At the rSCAN level, VRuNiPt (space group Pmmm) (remark: doubtful: it includes the strain energy of another functional's geometry) shows an energy of formation of -0.32 eV per atom.
According to hybrid DFT (HSE06), SrPb2 (space group P-3m1) has an energy of formation of -0.43 eV per atom.
At the DFT (PBEsol) level, NaAgCdSeS (space group P3m1) (1/1 superlattice) shows an energy of formation of -0.57 eV per atom.
According to TPSS, Li2Lu2Pd2SiGe (space group P3m1) (3 + 3 superlattice) (remark: doubtful: it includes the strain energy of another functional's geometry) has an energy of formation of -0.75 eV per atom.